We ran optB86b-vdW on a $\mathrm{Sn_{Pb}}$ center (next to 6 S) in Pb$_{4}$S$_{3}$Se (R-3m) (1/16 substitution) and found that its calculated HOMO-LUMO gap is 0.161 eV.

When InAlTe$_{2}$S (Cm) is calculated with r²SCAN+D3(BJ), the E$_{f}$ is -0.60 eV/atom.

When the (100) surface of SrCaNb2O6 (I-42m) (5.6 Å film) is calculated with HSE06 hybrid DFT (remark: doubtful: it includes the strain energy of another functional's geometry), the surface energy σ is 1.22 J/m².

We ran HSE06 hybrid DFT on WCoPt$_{2}$ (100) (I4/mmm) (thickness t = 7.5 Å) and found that its work function is 5.15 eV.

We ran GGA-PBEsol on a $\mathrm{S_{Se}}$ center (5-fold site) in BaBiSe$_{3}$ (P-1) (1/18 substitution) and found that its substitutional energy is -0.13 eV.

We ran DFT-LDA on HfTiSi$_{4}$ (Pmma) (remark: doubtful: it includes the strain energy of another functional's geometry) and found that its E$_{f}$ is -0.67 eV/atom.

We ran GGA-PBEsol on NbCo$_{4}$Cu (F-43m) and found that its mean density of states in a window of roughly ±0.4 eV centred on E$_{F}$ is 1.251 states/eV per atom, its spin polarization around the Fermi energy is -45.80 % and its maximum local spin moment is 0.795 Bohr magnetons.

When Mg$_{2}$InGa (P4/mmm) is calculated with HSE06 hybrid DFT (remark: doubtful: differences from other cells or methods may come from unequal k-meshes, smearings or other settings), the mean density of states in a window of roughly ±0.4 eV centred on E$_{F}$ is 0.306 states/eV per atom.

When the (010) surface of Tl5Cl3Br2 (C2/m) (4.4 Å film) is calculated with HSE06 hybrid DFT, the surface energy σ is 0.07 J/m².

We ran PET-OMat-S+D3(BJ) (machine-learned potential) on a neutral $\mathrm{Sb_{P}}$ center (site 5 of 5) in In$_{4}$Al$_{4}$P$_{5}$Sb$_{3}$ (Pm) (64-atom supercell, referenced to the pure elements) and found that its E$_{form}$ is 0.80 eV.

We ran GGA-PBEsol on a neutral $\mathrm{V_{P}}$ center in Ba$_{4}$GeP (Fddd) (24 atoms/cell) and found that its mean outward NN displacement Δr around the defect is 0.138 angstrom and its greatest distance moved by any host atom is 0.145 angstrom.

When Cr substituting for W in TaWMo3N5 (P3m1) (1 in 4) is calculated with GGA-PBEsol (remark: doubtful), the net spin magnetic moment per cell is 1.173 Bohr magnetons.